Simulation summary

Task: estimate the HSE result for monoclinic Sr2Sb2O5 (P2_1/m, no. 11) (temperature: 300).
Answer: lattice thermal conductivity in HSE06 at 300 K in the best direction 3.55 W/(m K), mean lattice thermal conductivity with one isotope of each element at 300 K by the Boltzmann equation in HSE06 2.58 W/(m K), share of the heat-carrying phonons' scattering that is by four-phonon collisions at 300 K by the Boltzmann equation in HSE06 8.9 %, free path beyond which half of the heat is carried at 300 K by the Boltzmann equation in HSE06 29.4 nm, lattice thermal conductivity along a at 300 K by the Boltzmann equation in HSE06 3.02 W/(m K) and lattice thermal conductivity along b at 300 K by the Boltzmann equation in HSE06 3.55 W/(m K)

Task: estimate the Boltzmann equation in PET-OMat, on a structure that the potential relaxed and DFT didn't result for triclinic CuPtF6 (P-1, no. 2) (temperature: 300) (remark: without scattering by spins).
Answer: lattice thermal conductivity along b at 300 K by the Boltzmann equation in a learned potential 2.02 W/(m K) and lattice thermal conductivity along c at 300 K by the Boltzmann equation in a learned potential 2.72 W/(m K)

Q: What does GGA-PBEsol give for cubic DyScRhAg (F-43m, no. 216)?
A: The volume is 19.3 Å³ per atom.

Task: estimate the r2SCAN+rVV10 result for the (10-1) surface of LiAlF4 (P21/c).
Answer: surface energy 0.81 J/m²

Q: What does r²SCAN give for hexagonal Ba3La2ZnPb3 (P6_3/mcm, no. 193)?
A: The volume is 37.7 Å³ per atom.

Task: estimate the r2SCANh result for trigonal Ca3Sb2 (P-3m1, no. 164).
Answer: calculated band gap 1.66 eV

Task: estimate the r²SCAN result for tetragonal PtSnO4 (P-42_1m, no. 113).
Answer: net magnetic moment 0.00 μB per atom

Task: estimate the r2SCAN, from the Fermi surface result for Zr2GaC MAX phase.
Answer: mean plasma frequency 3.92 eV

Q: What does HSE06+D3 give for orthorhombic SiS2F12 (Pnnm, no. 58)?
A: The calculated least direct gap is 7.57 eV, the density is 2.58 g/cm³ and the energy above competing phases is 31 meV/atom.

Q: What does strained cells' levels (r2SCAN, without spin-orbit coupling) give for rhombohedral ZnAs2Cl2 (R-3m, no. 166) (temperature: 900, bands: hse06, carriers: electrons, doping: 19)?
A: The electrons' deformation potential is 3.1 eV.

Q: What does r2SCAN+rVV10 give for triclinic La4Be5B11O27F (P1, no. 1)?
A: The formation energy is -3.09 eV per atom.

Task: estimate the r2SCAN+rVV10 result for monoclinic NO2F(11-1) surface (C2/c, no. 15) (remark: perhaps lowered by a distortion).
Answer: surface energy 0.09 J/m²

Task: estimate the r2SCAN+rVV10 result for the (0001) surface of CsK8Br (P3m1).
Answer: surface energy 0.15 J/m²

Task: estimate the HSE06+D3 result for orthorhombic Ga5As5H5I2BrCl2 (Pmn2_1, no. 31).
Answer: calculated least direct gap 2.42 eV, calculated band gap with spin-orbit coupling 2.28 eV, density 4.23 g/cm³ and energy above competing phases 43 meV/atom

Q: What does HSE give for HgZn2Te2I2 (P-4m2)?
A: The calculated least direct gap is 1.88 eV and the calculated band gap with spin-orbit coupling is 1.58 eV.

Q: What does Boltzmann equation in PET-MAD, on a structure that the potential relaxed and DFT didn't give for rhombohedral ordered Mg0.5Zn0.5O (R-3m, no. 166) (temperature: 300)?
A: The share of the lattice thermal conductivity that is tunnelling between modes at 300 K by the Boltzmann equation in a learned potential is 4.04 %, the share of the heat-carrying phonons' scattering that is by four-phonon collisions at 300 K by the Boltzmann equation in a learned potential is 7.8 %, the free path beyond which half of the heat is carried at 300 K by the Boltzmann equation in a learned potential is 18.3 nm, the lattice thermal conductivity along a at 300 K by the Boltzmann equation in a learned potential is 12.54 W/(m K), the lattice thermal conductivity along b at 300 K by the Boltzmann equation in a learned potential is 12.54 W/(m K) and the lattice thermal conductivity along c at 300 K by the Boltzmann equation in a learned potential is 10.28 W/(m K).

Q: What does GGA-PBEsol give for hexagonal RuZn5 (P-62m, no. 189)?
A: The formation energy is -0.02 eV per atom.

Experimentally, WO3 (phase not stated) has a band gap of 2.8 eV (indirect, approximate).
Task: estimate the r2SCAN+U result for rhombohedral WO3 (R3, no. 146).
Answer: calculated band gap 3.55 eV

Q: What does r2SCAN+rVV10 give for cubic SbBr4(511) surface (Fd-3m, no. 227)?
A: The surface energy is 0.10 J/m².

Q: What does r²SCAN give for tetragonal ordered In0.5Al0.5SiO3 (I4_1/a, no. 88)?
A: The formation energy is -2.76 eV per atom.

In experiments on NaBH4 (Fm-3m), the density is 1074 kg/m³ (298 K).
Q: What does r2SCAN+rVV10 give for tetragonal NaBH4 (P4_2/nmc, no. 137)?
A: The density is 1.20 g/cm³, the energy above competing phases is -85 meV/atom and the cohesive energy is 3.19 eV/atom.

Task: estimate the r²SCAN result for double perovskite Ba2ScSbO6 (temperature: 300).
Answer: lattice thermal conductivity along c at 300 K by the Boltzmann equation in r2SCAN 9.28 W/(m K) and ratio of the lattice thermal conductivity to the linear expansion at 300 K in r2SCAN 1.07 MW/m

Task: estimate the r2SCAN+U result for Cu2Ta4O11 (C2221).
Answer: formation energy -2.71 eV per atom

Task: estimate the an optimally tuned hybrid result for BP3O6N2 (C2).
Answer: calculated band gap 9.10 eV